First-principles data

Compound & Case & Functional & Remark & Result \\
\hline
the gas-phase reaction Rh(EtCp)(cod) → Rh(EtCp) + cod & cod: 1,5-cyclooctadiene & r²SCAN-D4//PBE0-D3(BJ) & not checked against measurements & reaction enthalpy at 298 K 386.2 kJ/mol \\
gas-phase reaction Al(N(CH3)2)3 → Al(CH3NCH2)(N(CH3)2)2 + H & - & PBE0-D3(BJ) & not checked against measurements & reaction enthalpy at 298 K 362.6 kJ/mol; reaction entropy at 298 K and 1 bar 139 J/(mol K) \\
gas-phase reaction AlMe2(OiPr) → AlHMe2 + Me2CO & - & r²SCAN-D4//PBE0-D3(BJ) & not checked against measurements & reaction enthalpy at 298 K 190.6 kJ/mol \\
gas-phase reaction SiMe3(NHSiMe3) + HF → SiMe3F + SiMe3(NH2) & - & ωB97M(2)//PBE0-D3(BJ) & not checked against measurements & reaction enthalpy at 298 K -79.0 kJ/mol \\
gas-phase ligand exchange between TiCl$_{4}$ and Al(C$_{2}$H$_{5}$)$_{3}$ to form Ti(C$_{2}$H$_{5}$)Cl$_{3}$ and Al(C$_{2}$H$_{5}$)$_{2}$Cl & - & r²SCAN-D4//ωB97X-D3(BJ) & not checked against measurements & reaction enthalpy at 298 K -26.4 kJ/mol \\
gas-phase reaction MoHF3 → MoF2 + HF & - & ωB97M-V//PBE0-D3(BJ) & not checked against measurements & reaction enthalpy at 298 K 208.8 kJ/mol; Gibbs energy of reaction at 298 K and 1 bar 166 kJ/mol; Gibbs energy of reaction at 500 K and 1 bar 137 kJ/mol; Gibbs energy of reaction at 700 K and 1 bar 108 kJ/mol \\
the gas-phase addition MoO2Br2 + N2H4 → MoO(NH2NH)(OH)Br2 & - & CCSD(T)//ωB97X-D3(BJ) & not checked against measurements & reaction enthalpy at 298 K -38.5 kJ/mol \\
gas-phase reaction Si(OCH3)3(CH2CH2CH3) + Si(CH3)(OSiH3)3 → Si(CH3)(OCH3)2(CH2CH2CH3) + Si(OCH3)(OSiH3)3 & second reactant: a molecular model of a methyl; surface modeled: a low-k organosilicate & ωB97M-V//ωB97X-D3(BJ) & not checked against measurements & reaction enthalpy at 298 K 6.1 kJ/mol; Gibbs energy of reaction at 100 °C and 1 bar -1.7 kJ/mol; Gibbs energy of reaction at 200 °C and 1 bar -3.3 kJ/mol; Gibbs energy of reaction at 300 °C and 1 bar -4.9 kJ/mol; Gibbs energy of reaction at 400 °C and 1 bar -6.3 kJ/mol \\
gas-phase reaction SiHMe(OEt)2 → SiH2Me(OEt) + MeCHO & - & ωB97M-V//PBE0-D3(BJ) & not checked against measurements & reaction enthalpy at 298 K 178.7 kJ/mol; Gibbs energy of reaction at 298 K and 1 bar 127 kJ/mol; Gibbs energy of reaction at 500 K and 1 bar 91 kJ/mol; Gibbs energy of reaction at 700 K and 1 bar 55 kJ/mol \\
gas-phase reaction Y(NMe2)3 + NH3 → Y(NH2)(NMe2)2 + HNMe2 & - & ωB97M-V//PBE0-D3(BJ) & not checked against measurements & reaction enthalpy at 298 K -5.2 kJ/mol; Gibbs energy of reaction at 298 K and 1 bar -12 kJ/mol; Gibbs energy of reaction at 500 K and 1 bar -18 kJ/mol; Gibbs energy of reaction at 700 K and 1 bar -24 kJ/mol \\
gas-phase reaction CH3C(NH)NH2 → CH3CN + NH3 & - & RPBE//PBE0-D3(BJ) & not checked against measurements & reaction enthalpy at 298 K 17.3 kJ/mol \\
gas-phase reaction SiMe3(NHSiMe3) + H2O → SiMe3(OH) + SiMe3(NH2) & - & ωB97M-V//PBE0-D3(BJ) & not checked against measurements & reaction enthalpy at 298 K -29.4 kJ/mol; Gibbs energy of reaction at 298 K and 1 bar -40 kJ/mol; Gibbs energy of reaction at 500 K and 1 bar -50 kJ/mol; Gibbs energy of reaction at 700 K and 1 bar -60 kJ/mol \\
oxidative addition step Rh(acac)(CO) (g) + SiH$_{2}$Cl$_{2}$ (g) → Rh(SiH$_{2}$Cl)(acac)Cl(CO) (g) & acac: acetylacetonate & PBE0-D3(BJ)//ωB97X-D3(BJ) & the same calculation in ωB97M-V missed its lab check on transition metals' reaction enthalpies & reaction enthalpy at 298 K -123.3 kJ/mol \\
gas-phase reaction TaH5 + H2O → TaH4(OH) + H2 & - & r²SCAN-D4//PBE0-D3(BJ) & not checked against measurements & reaction enthalpy at 298 K -204.4 kJ/mol \\
gas-phase reaction Al(N(CH3)2)2(CH3) → Al(N(CH3)2)(CH3) + N(CH3)2 & - & r²SCAN-D4//PBE0-D3(BJ) & not checked against measurements & reaction enthalpy at 298 K 349.9 kJ/mol \\
the gas-phase reaction SiH3(NSi2H6) → SiH2 + disilazane & NSi2H6: disilylamido & CCSD(T)//PBE0-D3(BJ) & not checked against measurements & reaction enthalpy at 298 K 283.8 kJ/mol \\